According to DFT-PBE, In3GaSb4 (space group R3m) (+0.75% uniaxial strain parallel to [0001]) has an energy relative to the unstrained cell of 0.363 meV/atom and a uniaxial stress, positive in tension of 0.462 GPa.